DFT results

Formula & Symmetry & Case & Theory & Remark & Largest shift of a host atom [Å] \\
\hline
Si$_8$C$_7$Ge & F$\bar{4}$3m & neutral carbon interstitial (C$_{\mathrm{i}}$), 64-atom cell & DFT (r2SCAN) & - & 0.643 \\
La$_2$CoNiN & P4/mmm & neutral interstitial hydrogen atom (H$_{\mathrm{i}}$), 30-atom cell & DFT (r2SCAN) & doubtful: the cells may differ in a second way, such as a distortion that only some of them made, so their differences needn't come from the stated change & 0.523 \\
Mg$_9$In$_2$Sn & P4/mmm & neutral indium interstitial (In$_{\mathrm{i}}$), 24-atom cell & DFT (r2SCAN) & - & 1.007 \\
ordered In$_{0.75}$Ga$_{0.25}$Te & Pmmm & neutral tellurium interstitial (Te$_{\mathrm{i}}$), 32-atom cell & DFT-PBEsol & - & 0.745 \\
LaCoPoO$_6$ & P312 & neutral vacant oxygen site (Va$_{\mathrm{O}}$), 27-atom cell & DFT (r2SCAN) & - & 0.347 \\
HgMnF$_6$ & R$\bar{3}$ & neutral interstitial hydrogen atom (H$_{\mathrm{i}}$), 32-atom cell & DFT (r2SCAN) & - & 0.550 \\
Ti$_2$W & P$\bar{3}$m1 & neutral vacant titanium site (Va$_{\mathrm{Ti}}$), 27-atom cell & DFT (r2SCAN) & - & 0.218 \\
BaOsTeO$_6$ & P312 & neutral oxygen interstitial (O$_{\mathrm{i}}$), 27-atom cell & DFT (r2SCAN) & - & 0.995 \\